Simulation summary

p(2×2)-reconstructed Si(100) slab (initially adsorbate-free, tilted dimers) with Cl added at a surface density of 3.4 nm⁻², recoil ejection of Cl from the surface, kick along the outward normal to the Cl atom, which has 1 Cl-Si bond to the surface and is outermost, 1.18 nm² cell at 0 K | r²SCAN+rVV10 on r²SCAN geometries (remark: the same calculation in r2SCAN missed its lab check on differences between elements' cohesive energies) | single-point removal energy of neutral Cl with no geometry optimization 4.17 eV